First-principles data

Crystal & Space group & Theory & Result \\
\hline
RhSCl & R-3m & r2SCAN & K0 30 GPa \\
(015)-oriented Th2MnN3 surface & Immm & r2SCAN & work function 2.65 eV \\
dimanganese arsenide & P4/nmm & r2SCAN & energy gain of noncollinear order over the lowest collinear state 15.0 meV per magnetic atom; energy gain of noncollinear order at fixed geometry 11.2 meV per magnetic atom; noncoplanar stabilization energy relative to the most stable coplanar or collinear spin configuration 0.0 meV per magnetic atom; stabilisation energy of the lowest-energy order found (collinear or non-collinear) with respect to the candidate's own magnetic order 15.0 meV per magnetic atom; relative spin angle θ for the closest neighbors that are not collinear 88 °; net magnetisation per magnetic atom with non-collinear spins allowed 0.00 μ_B \\
TiThO4 & I41/a & AFQMC on the volume (with the RPA's size correction and r2SCAN's curve) & AFQMC atomic volume 13.08 A^3/atom; AFQMC bulk modulus 178 GPa \\